DFT results

[a learned potential] amorphous arsenic-tellurium (18 at.% As and 82 at.% Te): mass density ρm = 5.709 g/cm^3, number density = 29.11 atoms/nm³, average coordination = 2.58
[r²SCAN+rVV10] amorphous gallium-germanium-arsenic-selenium (18 at.% Ga, 25 at.% Ge, 27 at.% As and 30 at.% Se) (remark: a learned potential made the glass): material density = 4.940 g/cm^3, Young's modulus (Y) = 43.8 GPa, mean coordination number ⟨r⟩ = 3.33, mean bond length = 2.477 Å, formation energy per atom = -0.176 eV atom⁻¹
[r²SCAN+rVV10] amorphous Si29.8B7.9O44.3N18.1 (remark: a learned potential made the glass): material density = 2.376 g/cm^3, Young's modulus (Y) = 96.4 GPa, average cation coordination number = 3.76, mean bond length = 1.621 Å, formation energy per atom = -2.25 eV atom⁻¹
[r2SCAN] amorphous nickel-cobalt-boron (60 at.% Ni, 24 at.% Co and 16 at.% B) (remark: a learned potential made the glass): material density = 8.532 g/cm^3, mean coordination number ⟨r⟩ = 12.0, mean bond length = 2.402 Å, formation energy per atom = 0.0129 eV atom⁻¹
[a learned potential] amorphous Si19.7Mg12.7Y6.2O61.4: mass density ρm = 3.055 g/cm^3, number density = 76.88 atoms/nm³, average cation coordination number = 4.693
[r2SCAN] amorphous cobalt-iron-niobium-boron (41 at.% Co, 17 at.% Fe, 15 at.% Nb and 27 at.% B) (remark: a learned potential made the glass): material density = 7.959 g/cm^3, mean coordination number ⟨r⟩ = 11.8, mean bond length = 2.458 Å, formation energy per atom = -0.0825 eV atom⁻¹
[r²SCAN+rVV10] amorphous silicon-selenium (16 at.% Si and 84 at.% Se) (remark: a learned potential made the glass): material density = 3.725 g/cm^3, Young's modulus (Y) = 10.7 GPa, mean coordination number ⟨r⟩ = 2.32, mean bond length = 2.322 Å, formation energy per atom = -0.150 eV atom⁻¹
[r²SCAN+rVV10] amorphous ITZO (In:Sn:Zn = 49:27:24) (remark: a learned potential made the glass): material density = 6.632 g/cm^3, Young's modulus (Y) = 115 GPa, average cation coordination number = 5.44, mean bond length = 2.104 Å, formation energy per atom = -1.74 eV atom⁻¹
[r2SCAN] amorphous nickel-tungsten-boron (82 at.% Ni, 10 at.% W and 8 at.% B) (remark: a learned potential made the glass): material density = 10.40 g/cm^3, mean coordination number ⟨r⟩ = 12.0, mean bond length = 2.462 Å, formation energy per atom = 0.0642 eV atom⁻¹
[r2SCAN] amorphous zirconium-nitrogen (63 at.% Zr and 37 at.% N) (remark: a learned potential made the glass): material density = 6.502 g/cm^3, mean coordination number ⟨r⟩ = 10.2, mean bond length = 2.823 Å, formation energy per atom = -1.20 eV atom⁻¹
[r2SCAN] amorphous iron-silicon-boron-phosphorus (67 at.% Fe, 10 at.% Si, 5 at.% B and 18 at.% P) (remark: a learned potential made the glass): material density = 6.675 g/cm^3, mean coordination number ⟨r⟩ = 11.5, mean bond length = 2.514 Å, formation energy per atom = -0.118 eV atom⁻¹
[r²SCAN+rVV10] amorphous Al50Ta30Mg20 oxide (remark: a learned potential made the glass): material density = 5.285 g/cm^3, Young's modulus (Y) = 134 GPa, average cation coordination number = 5.06, mean bond length = 1.917 Å, formation energy per atom = -3.12 eV atom⁻¹
[r²SCAN+rVV10] amorphous Zr58Zn25Nb17 oxide (remark: a learned potential made the glass): material density = 5.470 g/cm^3, Young's modulus (Y) = 134 GPa, average cation coordination number = 6.04, mean bond length = 2.088 Å, formation energy per atom = -3.13 eV atom⁻¹
[r²SCAN+rVV10] amorphous Hf74Si26 oxynitride with 11% N (remark: a learned potential made the glass): material density = 7.584 g/cm^3, Young's modulus (Y) = 123 GPa, average cation coordination number = 5.60, mean bond length = 2.029 Å, formation energy per atom = -3.25 eV atom⁻¹
[r²SCAN+rVV10] amorphous In31.3Ga6.3Si2O60.4 (remark: a learned potential made the glass): material density = 6.429 g/cm^3, Young's modulus (Y) = 110 GPa, average cation coordination number = 5.42, mean bond length = 2.101 Å, formation energy per atom = -1.88 eV atom⁻¹
[r²SCAN+rVV10] amorphous In45Sn32Zn23 oxide (remark: a learned potential made the glass): material density = 6.518 g/cm^3, Young's modulus (Y) = 106 GPa, average cation coordination number = 5.35, mean bond length = 2.094 Å, formation energy per atom = -1.73 eV atom⁻¹